DFT results

monoclinic HfO2 [#14], phosphorus-on-hafnium substitution (P_{Hf}), charge -1, atom: O with 3 Hf at 2.06 to 2.11 Å, 2.8 Å from the defect / PBEsol ΔSCF on r2SCAN geometries (remark: such values missed their lab check) / O 1s binding energy shift with respect to the corresponding site in the pristine bulk -0.93 eV / O 1s core-level binding energy shift relative to the average over O sites in the perfect crystal -0.69 eV
dried non-crystalline SiO2 with strained, surface-exposed Si and free OH at an areal density of 1.4 nm⁻², O atom (bonded to H and C, and to Si of the surface) of intact adsorbed MeOH, surface coverage 0.69 nm⁻² / r2SCAN ΔSCF on r2SCAN+rVV10 geometries (remark: not checked against measurements; one small patch, and a learned potential made the glass; the surface is metastable, as it has a lower form) / shift in oxygen 1s binding energy from that of oxygen bonded to hydrogen and carbon in methanol vapour 2.43 eV / initial-state part of the O 1s shift (relative to O bonded to H and C in gaseous MeOH) 3.77 eV / final-state (screening) part of the O 1s shift (relative to O bonded to H and C in gaseous MeOH) -1.34 eV
amorphous In-Ga mixed oxide with a molar In-to-Ga ratio of 3:1, random atom, non-defective / HSE06 ΔSCF on r2SCAN geometries (remark: not checked against measurements; a learned potential made the glass) / O 1s core-level shift (CLS) from the mean O 1s binding energy of the defect-free film, averaged over the 5 sites with 3 In and 1 Ga nearest neighbours 0.33 eV / average O 1s binding energy shift of the 6 O atoms coordinated by 4 In, with respect to the O average in the defect-free film 0.11 eV / O 1s core-level shift (CLS) from the mean O 1s binding energy of the defect-free film, averaged over the 6 sites with 1 In and 2 Ga nearest neighbours 0.03 eV
amorphous 3:1:1 indium-gallium-zinc oxide, O atom (of those within 4 Å) whose 1s level changes most at an O vacancy holding one H (charge -1; with two electrons trapped on metals) / r2SCAN ΔSCF (remark: not checked against measurements; a learned potential made the glass; without the cell's charged background, about 0.2 eV higher per unit of positive charge; most sites may ionize in a larger cell; some sites include a lasting rearrangement of the glass; most sites are probably less stable than at charge +1) / average O 1s binding energy shift of 9 sites with respect to the O average in the defect-free film -0.45 eV / lowest of 9 site-resolved oxygen 1s binding-energy shifts, with the oxygen mean in the defect-free film taken as zero -1.32 eV / maximum ΔEB(O 1s) over 9 sites, referenced to the mean for O in the defect-free film 0.32 eV
amorphous InGaZnO4 quenched at 270 K/ps, O atom (neighbours Ga at 1.87 Å (which has 4 O), Ga at 1.89 Å (4 O), Ga at 2.04 Å (4 O); 2.21 Å from the defect) at an O vacancy holding two H (charge 0; as two H on metals; the missing O was bonded to 2 In and 2 Ga; nearest metals Ga at 1.8 Å, In at 2.1 Å, Ga at 2.4 Å, In at 2.5 Å and In at 3.6 Å) / LAK ΔSCF on r2SCAN geometries (remark: not checked against measurements; a learned potential made the glass) / XPS chemical shift ΔEb of the O 1s level relative to its mean in the defect-free film 0.64 eV
bixbyite In2O3 [#206], complex of an oxygen interstitial and the hydrogen interstitial (O_{i}–H_{i}), charge +1, atom: O with 1 H at 1.03 Å, 4 In at 2.23 to 2.41 Å and 1 O at 2.42 Å, 1.0 Å from the defect / HSE06 ΔSCF on r2SCAN geometries (remark: such values missed their lab check) / O 1s BE shift vs. pristine crystal 1.81 eV
Al2O3 on Si(001), O atom (bonded to 3 Al at 1.76 to 1.85 Å; 6.7 Å into the amorphous Al2O3 from the interface) in a stack / HSE06 ΔSCF (remark: atoms' shifts narrowly missed their lab check; one small model of the interface) / O 1s binding energy shift relative to the average inside the amorphous Al2O3 0.17 eV
Ir(111)-(2×2) with 0.25 ML of O in fcc sites, O atom (in CO; bonded to C) of reacted COS (split into CO (on Ir) and S (on Ir)), surface coverage 0.98 nm⁻² / RPBE ΔSCF on r2SCAN+rVV10 geometries (remark: not checked against measurements; other products may be lower) / O 1s CLS vs. C-bonded O in gas-phase COS (WF of the adsorbate-free surface added) -2.67 eV
amorphous Ga2O3, O atom (neighbours Ga at 1.96 Å (which has 5 O), Ga at 1.97 Å (5 O), Ga at 2.01 Å (6 O); 2.62 Å from the defect) at interstitial H (charge -1; as H on metal; nearest metals Ga at 1.5 Å, Ga at 3.0 Å, Ga at 3.1 Å, Ga at 3.1 Å and Ga at 3.2 Å) / HSE06 ΔSCF on r2SCAN geometries (remark: not checked against measurements; a learned potential made the glass; usually not the lowest form at this charge; without the cell's charged background, about 0.2 eV higher per unit of positive charge) / XPS chemical shift ΔEb of the O 1s level relative to its mean in the defect-free film -1.36 eV
amorphous In-Zn mixed oxide with a molar In-to-Zn ratio of 1:2, O atom (neighbours Zn at 2.03 Å (which has 5 O), In at 2.09 Å (3 O), In at 2.11 Å (5 O), Zn at 2.14 Å (4 O); 2.93 Å from the defect) at an O vacancy (charge 0; the missing O was bonded to 3 In and 1 Zn; nearest metals In at 1.2 Å, Zn at 2.1 Å, In at 2.3 Å, In at 3.1 Å and In at 3.2 Å) / HSE06 ΔSCF on r2SCAN geometries (remark: not checked against measurements; a learned potential made the glass; the structure isn't a minimum in HSE06) / XPS chemical shift ΔEb of the O 1s level relative to its mean in the defect-free film -0.41 eV
amorphous Al2O3 on monolayer MoS2, O atom (bonded to 1 H at 0.95 Å and 2 Al at 1.77 to 1.98 Å; 3.0 Å from the defect's centre; 2.2 Å into the amorphous Al2O3 from the interface) at an O dangling bond (backed by one Al) with F in place of the O (charge 0; 0.8 Å into the amorphous Al2O3 from the interface) in a stack / PBEsol ΔSCF on HSE06+D3(BJ) geometries (remark: atoms' shifts narrowly missed their lab check; one small model of the interface) / O 1s core-level shift relative to the same atom in the defect-free structure 0.56 eV / contribution of initial-state effects to the oxygen 1s XPS shift compared with the same atom without the defect 0.43 eV / final-state contribution to the O 1s core-level shift relative to the same atom without the defect 0.13 eV
zircon-type HfSiO4, complex of the hydrogen interstitial and the hydrogen interstitial (H_{i}–H_{i}), charge -2, atom: O with 1 Si at 1.73 Å and 2 Hf at 2.08 to 2.10 Å, 2.1 Å from the defect / HSE06 ΔSCF on r2SCAN geometries (remark: such values missed their lab check) / O 1s BE shift vs. pristine crystal -1.72 eV
rutile SnO2, Re on Sn's site, charge +3, atom: O with 1 Re at 1.88 Å and 2 Sn at 2.23 Å, 1.9 Å from the defect / r2SCAN ΔSCF (remark: such values missed their lab check; less sure, as charge may have moved towards the hole) / O 1s BE shift vs. pristine crystal 1.63 eV / screening contribution to the O 1s binding-energy shift with respect to the pristine crystal -0.77 eV
amorphous In-Ga-Zn oxide (In:Ga:Zn = 1:1:2), O atom (of a hydroxyl; neighbours Ga at 1.89 Å (which has 4 O), Zn at 2.16 Å (3 O), In at 2.50 Å (6 O); H at 0.966 Å; 0.97 Å from the defect) at interstitial H (charge -1; as a hydroxyl; nearest metals Ga at 2.5 Å, Zn at 2.8 Å, In at 2.9 Å, Ga at 3.0 Å and Zn at 3.3 Å) / r2SCAN ΔSCF (remark: a learned potential made the glass; metals trap two of the electrons, and in HSE06 such forms are almost never as stable as charge +1; includes a lasting rearrangement of the glass; without the cell's charged background, about 0.2 eV higher per unit of positive charge) / XPS chemical shift ΔEb of the O 1s level relative to its mean in the defect-free film 1.61 eV
amorphous 2:2:1 indium-gallium-zinc oxide, O atom (of a hydroxyl; neighbours Ga at 1.93 Å (which has 4 O), Zn at 2.05 Å (4 O), In at 2.24 Å (6 O); H at 0.980 Å; 0.98 Å from the defect) at interstitial H (charge +1; as a hydroxyl; nearest metals Ga at 2.4 Å, Zn at 2.6 Å, In at 2.7 Å, Ga at 2.8 Å and In at 2.9 Å) / LAK ΔSCF on r2SCAN geometries (remark: a learned potential made the glass; without the cell's charged background, about 0.2 eV higher per unit of positive charge) / XPS chemical shift ΔEb of the O 1s level relative to its mean in the defect-free film 2.10 eV
amorphous In-Zn mixed oxide with a molar In-to-Zn ratio of 1:3, O atom (of a hydroxyl; neighbours Zn at 1.97 Å (which has 4 O), Zn at 2.17 Å (5 O), Zn at 2.37 Å (5 O); H at 0.985 Å; 0.98 Å from the defect) at interstitial H (charge -1; as a hydroxyl; nearest metals Zn at 2.3 Å, Zn at 2.4 Å, Zn at 2.5 Å, Zn at 2.7 Å and Zn at 2.9 Å) / HSE06 ΔSCF on r2SCAN geometries (remark: a learned potential made the glass; it may ionize in a larger cell; metals trap two of the electrons, and in HSE06 such forms are almost never as stable as charge +1; includes a lasting rearrangement of the glass; without the cell's charged background, about 0.2 eV higher per unit of positive charge) / XPS chemical shift ΔEb of the O 1s level relative to its mean in the defect-free film 0.09 eV
a-Al2O3 on a-In3GaZn2O8, O atom (bonded to 2 Al at 1.72 to 1.83 Å and 1 Zn at 1.92 Å; 0.6 Å into the amorphous Al2O3 from the interface) in a stack / PBEsol ΔSCF on HSE06 geometries (remark: atoms' shifts narrowly missed their lab check; one small model of the interface; includes this model's interface dipole) / O 1s binding energy shift relative to the average inside the amorphous In3GaZn2O8 0.41 eV / initial-state contribution to the O 1s core-level shift relative to the mean line inside the amorphous In3GaZn2O8 -0.63 eV / final-state term of ΔEB(O 1s) relative to the mean line inside the a-In3GaZn2O8 1.04 eV
Si(001)–SiO2 interface model 3, O atom (bonded to 2 Si at 1.56 to 1.75 Å with an angle of 136°; 2.3 Å from the defect's centre; 3.1 Å into the amorphous SiO2 from the interface) at interstitial H (charge -1; 4.5 Å into the amorphous SiO2 from the interface) in a stack / PBEsol ΔSCF on HSE06 geometries (remark: atoms' shifts narrowly missed their lab check; one small model of the interface) / EB − ⟨EB⟩ for O 1s (average taken inside the amorphous SiO2 without the defect) -2.55 eV / initial-state part of ΔEB(O 1s) w.r.t. the mean EB of interior sites in amorphous SiO2 with the defect absent -2.21 eV / screening contribution to the O 1s binding-energy shift with respect to the average inside the a-SiO2 without the defect -0.34 eV
amorphous In-Ga-Zn oxide (In:Ga:Zn = 4:1:1), O atom (neighbours Ga at 1.82 Å (which has 4 O), Zn at 1.85 Å (4 O), In at 2.22 Å (4 O); 3.37 Å from the defect) at an O vacancy (charge 0; the missing O was bonded to 3 In and 1 Ga; nearest metals Ga at 1.5 Å, In at 1.8 Å, In at 2.3 Å, In at 2.8 Å and In at 3.8 Å) / LAK ΔSCF on r2SCAN geometries (remark: not checked against measurements; a learned potential made the glass) / XPS chemical shift ΔEb of the O 1s level relative to its mean in the defect-free film 0.16 eV